DFT results

We ran r²SCAN+rVV10 on a-As41Te27Ge24Se8 (remark: a learned potential made the glass) and found that its harmonic heat capacity (100 K) is 0.199 J/(g K), its harmonic heat capacity (150 K) is 0.236 J/(g K), its harmonic heat capacity (200 K) is 0.253 J/(g K), its harmonic heat capacity (250 K) is 0.262 J/(g K), its harmonic heat capacity (300 K) is 0.268 J/(g K) and its harmonic heat capacity (400 K) is 0.273 J/(g K).

We ran r²SCAN+rVV10 on a-Ta2O5-SiO2 (molar ratio 62.6:37.4) (remark: a learned potential made the glass) and found that its harmonic heat capacity (100 K) is 0.138 J/(g K), its harmonic heat capacity (150 K) is 0.203 J/(g K), its harmonic heat capacity (200 K) is 0.254 J/(g K), its harmonic heat capacity (250 K) is 0.293 J/(g K), its harmonic heat capacity (300 K) is 0.324 J/(g K) and its harmonic heat capacity (400 K) is 0.367 J/(g K).

When a-Ta2O5-La2O3-HfO2 (molar ratio 26.7:26:47.3) is calculated with r²SCAN+rVV10 (remark: a learned potential made the glass), the harmonic heat capacity (500 K) is 0.340 J/(g K) and the harmonic heat capacity (600 K) is 0.351 J/(g K).

We ran r²SCAN+rVV10 on a-Si0.86Zr0.14O0.51N0.99 (remark: a learned potential made the glass) and found that its harmonic heat capacity (500 K) is 0.834 J/(g K) and its harmonic heat capacity (600 K) is 0.891 J/(g K).

We ran r²SCAN+rVV10 on a-TiO2-Nb2O5-Al2O3 (molar ratio 81:10.7:8.3) (remark: a learned potential made the glass) and found that its harmonic heat capacity (500 K) is 0.770 J/(g K) and its harmonic heat capacity (600 K) is 0.800 J/(g K).

When a-Si0.66Ca0.34O0.63N0.69 is calculated with r²SCAN+rVV10 (remark: a learned potential made the glass), the harmonic heat capacity (100 K) is 0.243 J/(g K), the harmonic heat capacity (150 K) is 0.393 J/(g K), the harmonic heat capacity (200 K) is 0.518 J/(g K), the harmonic heat capacity (250 K) is 0.621 J/(g K), the harmonic heat capacity (300 K) is 0.706 J/(g K) and the harmonic heat capacity (400 K) is 0.828 J/(g K).

When a-Te35Sb28Ge23P14 is calculated with r²SCAN+rVV10 (remark: a learned potential made the glass), the harmonic heat capacity (100 K) is 0.186 J/(g K), the harmonic heat capacity (150 K) is 0.213 J/(g K), the harmonic heat capacity (200 K) is 0.227 J/(g K), the harmonic heat capacity (250 K) is 0.234 J/(g K), the harmonic heat capacity (300 K) is 0.239 J/(g K) and the harmonic heat capacity (400 K) is 0.243 J/(g K).

When amorphous silicon zirconium magnesium oxynitride (Zr/(Si+Zr+Mg) = 0.22, Mg/(Si+Zr+Mg) = 0.21, N/(N+O) = 0.05) is calculated with r²SCAN+rVV10 (remark: a learned potential made the glass), the harmonic heat capacity (500 K) is 0.818 J/(g K) and the harmonic heat capacity (600 K) is 0.863 J/(g K).

When a-HfO2-Nb2O5 (molar ratio 79.5:20.5) is calculated with r²SCAN+rVV10 (remark: a learned potential made the glass), the harmonic heat capacity (100 K) is 0.135 J/(g K), the harmonic heat capacity (150 K) is 0.202 J/(g K), the harmonic heat capacity (200 K) is 0.254 J/(g K), the harmonic heat capacity (250 K) is 0.293 J/(g K), the harmonic heat capacity (300 K) is 0.322 J/(g K) and the harmonic heat capacity (400 K) is 0.360 J/(g K).

We ran r²SCAN+rVV10 on a-Ga2O3-SnO2-ZnO (molar ratio 25:45:30) (remark: a learned potential made the glass) and found that its harmonic heat capacity (500 K) is 0.512 J/(g K) and its harmonic heat capacity (600 K) is 0.529 J/(g K).

When a-Y0.7Al0.11Zr0.1Hf0.09O1.32N0.18 is calculated with r²SCAN+rVV10 (remark: a learned potential made the glass), the harmonic heat capacity (100 K) is 0.180 J/(g K), the harmonic heat capacity (150 K) is 0.273 J/(g K), the harmonic heat capacity (200 K) is 0.343 J/(g K), the harmonic heat capacity (250 K) is 0.393 J/(g K), the harmonic heat capacity (300 K) is 0.428 J/(g K) and the harmonic heat capacity (400 K) is 0.472 J/(g K).

When W78Ca22 amorphous alloy is calculated with r²SCAN (remark: a learned potential made the glass; the alloy has partly unmixed), the harmonic heat capacity (100 K) is 0.120 J/(g K), the harmonic heat capacity (150 K) is 0.141 J/(g K), the harmonic heat capacity (200 K) is 0.150 J/(g K), the harmonic heat capacity (250 K) is 0.155 J/(g K), the harmonic heat capacity (300 K) is 0.158 J/(g K) and the harmonic heat capacity (400 K) is 0.160 J/(g K).

We ran r²SCAN+rVV10 on a-Se59Ge23Sb18 (remark: a learned potential made the glass) and found that its harmonic heat capacity (500 K) is 0.288 J/(g K) and its harmonic heat capacity (600 K) is 0.289 J/(g K).

When amorphous Hf60Si40 oxynitride with 50% N is calculated with r²SCAN+rVV10 (remark: a learned potential made the glass), the harmonic heat capacity (100 K) is 0.121 J/(g K), the harmonic heat capacity (150 K) is 0.182 J/(g K), the harmonic heat capacity (200 K) is 0.234 J/(g K), the harmonic heat capacity (250 K) is 0.275 J/(g K), the harmonic heat capacity (300 K) is 0.309 J/(g K) and the harmonic heat capacity (400 K) is 0.355 J/(g K).

When a-Se44Ga28Si20Ge8 is calculated with r²SCAN+rVV10 (remark: a learned potential made the glass), the harmonic heat capacity (100 K) is 0.228 J/(g K), the harmonic heat capacity (150 K) is 0.286 J/(g K), the harmonic heat capacity (200 K) is 0.318 J/(g K), the harmonic heat capacity (250 K) is 0.337 J/(g K), the harmonic heat capacity (300 K) is 0.348 J/(g K) and the harmonic heat capacity (400 K) is 0.361 J/(g K).

When Fe69Hf17B14 amorphous alloy is calculated with r²SCAN (remark: a learned potential made the glass), the harmonic heat capacity (500 K) is 0.339 J/(g K) and the harmonic heat capacity (600 K) is 0.343 J/(g K).

When a-Al0.6Y0.26Si0.14O0.92N0.43 is calculated with r²SCAN+rVV10 (remark: a learned potential made the glass), the harmonic heat capacity (100 K) is 0.203 J/(g K), the harmonic heat capacity (150 K) is 0.335 J/(g K), the harmonic heat capacity (200 K) is 0.448 J/(g K), the harmonic heat capacity (250 K) is 0.540 J/(g K), the harmonic heat capacity (300 K) is 0.612 J/(g K) and the harmonic heat capacity (400 K) is 0.712 J/(g K).

When amorphous Fe68Si16Zr16 is calculated with r²SCAN (remark: a learned potential made the glass), the harmonic heat capacity (100 K) is 0.236 J/(g K), the harmonic heat capacity (150 K) is 0.317 J/(g K), the harmonic heat capacity (200 K) is 0.360 J/(g K), the harmonic heat capacity (250 K) is 0.384 J/(g K), the harmonic heat capacity (300 K) is 0.399 J/(g K) and the harmonic heat capacity (400 K) is 0.415 J/(g K).

When Co65Nb20Hf10Si5 amorphous alloy is calculated with r²SCAN (remark: a learned potential made the glass), the harmonic heat capacity (500 K) is 0.318 J/(g K) and the harmonic heat capacity (600 K) is 0.321 J/(g K).

We ran r²SCAN+rVV10 on a-Si0.74Mg0.18La0.08O1.14N0.42 (remark: a learned potential made the glass) and found that its harmonic heat capacity (500 K) is 0.850 J/(g K) and its harmonic heat capacity (600 K) is 0.902 J/(g K).

When a-ZnO-SnO2-Ga2O3 (molar ratio 51.1:40.2:8.7) is calculated with r²SCAN+rVV10 (remark: a learned potential made the glass), the harmonic heat capacity (100 K) is 0.193 J/(g K), the harmonic heat capacity (150 K) is 0.280 J/(g K), the harmonic heat capacity (200 K) is 0.347 J/(g K), the harmonic heat capacity (250 K) is 0.397 J/(g K), the harmonic heat capacity (300 K) is 0.433 J/(g K) and the harmonic heat capacity (400 K) is 0.479 J/(g K).

When Cu57Ta37Zr6 amorphous alloy is calculated with r²SCAN (remark: a learned potential made the glass; the alloy has partly unmixed), the harmonic heat capacity (100 K) is 0.158 J/(g K), the harmonic heat capacity (150 K) is 0.191 J/(g K), the harmonic heat capacity (200 K) is 0.206 J/(g K), the harmonic heat capacity (250 K) is 0.214 J/(g K), the harmonic heat capacity (300 K) is 0.219 J/(g K) and the harmonic heat capacity (400 K) is 0.223 J/(g K).

We ran r²SCAN on Fe71Ni16B13 amorphous alloy (remark: a learned potential made the glass) and found that its harmonic heat capacity (100 K) is 0.236 J/(g K), its harmonic heat capacity (150 K) is 0.330 J/(g K), its harmonic heat capacity (200 K) is 0.384 J/(g K), its harmonic heat capacity (250 K) is 0.416 J/(g K), its harmonic heat capacity (300 K) is 0.436 J/(g K) and its harmonic heat capacity (400 K) is 0.458 J/(g K).

We ran r²SCAN+rVV10 on a-SiO2-La2O3-HfO2 (molar ratio 62.4:17.6:20) (remark: a learned potential made the glass) and found that its harmonic heat capacity (500 K) is 0.514 J/(g K) and its harmonic heat capacity (600 K) is 0.539 J/(g K).